| Compound | Space group | Case | Method | Remark | Result |
|---|---|---|---|---|---|
| β-Si3N4(0001) surface bearing 6.0 NH2 and 6.0 NH per nm², with adsorbed TiBr4 | - | intact molecule, surface coverage 0.67 nm^-2 | r2SCAN+rVV10 | - | net Bader charge on the adsorbate -0.19 e; vacuum level shift on adsorption 1.33 eV |
| lutetium nickel carbide (LuNiC2) | Amm2, orthorhombic | - | TASK | not checked against measurements; the lattice has imaginary phonons at 295 K in one or more functionals | ballistic conductance per area (across the (001) plane) 0.169 ×10¹⁵ S/m²; ballistic conductance per area (across the (100) plane) 0.585 ×10¹⁵ S/m²; ballistic conductance per area (across the (010) plane) 0.278 ×10¹⁵ S/m²; ballistic conductance per area (across the (110) plane) 0.474 ×10¹⁵ S/m²; ballistic conductance per area (across the (101) plane) 0.513 ×10¹⁵ S/m²; ballistic conductance per area (across the (011) plane) 0.246 ×10¹⁵ S/m² |
| H3PO4-induced Ge-H cleavage in GeH(GeH3)2-H (Ge cluster model, aqueous) | - | 3 additional explicit water molecules, 1 M etchant, direct pathway without adduct formation | PBE0-D3(BJ)/SMD//B3LYP-D4 | this method missed its lab check | Gibbs energy of the reactant complex relative to the separated reactants (25 °C) 28.6 kJ/mol; Gibbs energy of the transition state relative to the separated reactants (Ge-O forms, Ge-H breaks and 3 H transfers, 25 °C) 144.2 kJ/mol; Gibbs energy of the product complex relative to the separated reactants (25 °C) 18.4 kJ/mol |
| Y–O bond cleavage in Y(OH)F(H2O)-OY(OH)2(H2O) (a cluster model of Y2O3) by H2O2 in aqueous solution with the reagent's O–O bond left intact | - | 3 additional explicit waters, etchant concentration 1 mol L⁻¹, via initial coordination of the entering ligand to the metal, not the lowest route located | PBE0-D3(BJ)/SMD//B3LYP-D4 | this method missed its lab check; the metal has fewer neighbors than in many solids, so may react far more easily than its film; the metal may hold too few waters; ωB97M-V's barriers on metals are below measured ones; forms with a further bridge, which can be much lower, were left out | Gibbs energy barrier at 25 °C (largest rise from the reactants or any minimum reached first) 35.0 kJ/mol |
| C | Fd-3m, cubic | under [211] uniaxial tensile stress | r2SCAN | - | distance between the C-C neighbours that the load stretches most (at 12.5% tensile strain) 1.762 Å; distance between the C-C neighbours that the load stretches most (at 15% tensile strain) 1.846 Å |
| a free-standing (101) film of 8 cation layers cut from polar orthorhombic (Pca21) HfO2 | - | polar axis c, 1×2 cell, with 1 × (OH⁻ added on the positive face and H⁺ added on the negative face) per 73 Å² cell | LDA on r2SCAN+rVV10 geometries | not checked against measurements; includes the effect of the field from its faces' net charge | excess energy per surface area (mean of both faces, relative to the crystal and free H2O at 0 K) 1.773 J/m²; energy relative to the bulk monoclinic (P21/c) phase and free H2O at 0 K 552.0 meV per cation; energy change from the bare film (per pair of charges put on the faces, taking up H2O, negative if favorable) -3.936 eV |
| reaction Ti(NH2)2(g) + e⁻ → Ti(NH2)⁺(g) + NH2(g) + 2e⁻ | - | - | CCSD(T)//ωB97X-D3(BJ) | not checked against measurements | thermochemical threshold energy at 0 K 10.49 eV |
| the gas-phase dissociative ionization e⁻ + CrF3 → CrF2⁺ + F + 2 e⁻ | - | - | CCSD(T)//ωB97X-D3(BJ) | not checked against measurements | thermochemical threshold energy at 0 K 14.52 eV |
| gaseous Co(acac)2 | - | name: bis(acetylacetonato)cobalt | r2SCAN-D4//ωB97X-D3(BJ) | not checked against measurements; the double hybrid and the other functionals disagree; a ground state's spin is unsure | adiabatic electron affinity 0.45 eV; anion vertical detachment energy 1.05 eV |
| gas-phase reaction Si(CH3)3(N(CH3)2) + Si(CH3)(OSiH3)3 → Si(CH3)4 + Si(OSiH3)3(N(CH3)2) | - | second reactant: a molecular model of a methyl; surface modeled: a low-k organosilicate | ωB97X-D3(BJ) | - | Si-C distance (new bond in the first product) 1.88 Å; Si-C Mayer bond order (new bond in the first product) 1.12; Hirshfeld charge on the Si in the first product 0.39 e; Si-N distance (new bond in the second product) 1.69 Å; Si-N Mayer bond order (new bond in the second product) 1.21; Hirshfeld charge on the Si at the reaction site in the second product 0.57 e |
| single Mo adatom on Ta(110) with 0.25 ML Pb substituted into the top layer | - | - | RPBE | the same calculation in r2SCAN+rVV10 missed its lab check on metal adatoms; the adatom is metastable, as it's lower once it enters or rearranges the surface; the added element's arrangement is assumed | adsorption energy from the free atom (negative if bound) -3.919 eV |
| low-density a-InGaZnO4 (ρ = 5.53 g/cm³) | - | O atom (bonded to 1 Ga and 3 Zn; 3.10 Å from the defect) at an O vacancy (charge +2; the missing O was bonded to 1 In, 1 Ga and 1 Zn; nearest metals Zn at 2.4 Å, In at 2.5 Å, Ga at 2.7 Å, Zn at 3.0 Å and In at 3.2 Å) | HSE06 on r2SCAN geometries | such values missed their lab check; a learned potential made the glass | quadrupole coupling C_Q of ¹⁷O -2.52 MHz |